DFT results

| Crystal | Space group | System | Theory | Remark | Result |
|---|---|---|---|---|---|
| ordered Ga0.5Al1.5O3 | R-3, no. 148 | +2% axial strain in the [11-20] direction | PBE | doubtful | mh* (harmonic average over directions) 1.905 mₑ |
| orthorhombic GeNi2 | - | +0.5% (100) biaxial strain | PBE | - | length of lattice vector a 5.114 Å; unit cell dimension b 3.856 Å; unit-cell parameter c 7.323 Å; calculated density 8.740 g/cm^3; average nearest-neighbor distance 2.399 Å; shortest Ni–neighbor distance in the first coordination shell 2.384 Å |
| ordered Sb2Se1.5Te1.5 | - | 2D sheet, under an in-plane biaxial strain of -3% | LDA | - | VBM depth below vacuum 4.86 eV |
| B2FeMn | P2_1/m, no. 11 | +1% (001) biaxial strain, out-of-plane dimension fixed | PBEsol | - | density of states within about 0.2 eV of the Fermi energy 0.516 states/eV per atom; spin polarization around the Fermi energy -55.93 %; largest atomic spin magnetic moment 1.695 μB; E_strain 3.481 meV atom⁻¹; mean in-plane stress (negative in compression) 7.013 GPa |
| VZn3 | Pm-3m | - | MACE-MPA-0 (machine-learned potential) | - | bulk modulus 128 GPa |
| S3Se3Sn2Ti | P3m1, no. 156 | +2.4% (0001) biaxial strain | HSEsol | doubtful: the step to a band edge, which was taken from another method's bands, may not hold here | theoretical band gap 0.89 eV |
| ordered Cd0.5Zn0.5S0.5Se0.5 | Pmm2, no. 25 | 1 GPa | GLLB-SC | - | me* 0.14 mₑ |
| Ruddlesden-Popper CoLa2O4 | I4/mmm, no. 139 | - | CHGNet 0.3.0 (machine-learned potential) | - | bulk modulus 107 GPa |
| AsGaPTl | Pmm2, no. 25 | - | mBJ | doubtful: the gap is so narrow that the bands may be inverted | me* 0.03 mₑ |
| ordered MoS1.5Se0.5 | P3m1, no. 156 | +3% strain along [1-100], no Poisson relaxation | GFN1-xTB (tight binding) | doubtful: it relaxed to a cell whose proportions differ from the given one's by over 8% | E_strain 6.890 meV atom⁻¹; applied uniaxial stress (σ > 0 for tension) 3.857 GPa |
| A15 HgZr3 | - | - | LDA (VWN) | - | density of states within about 0.2 eV of the Fermi energy 0.736 states/eV per atom |
| GdHgPb | P6_3/mmc, no. 194 | - | PBE | - | net magnetic moment μ 2.39 μB per atom |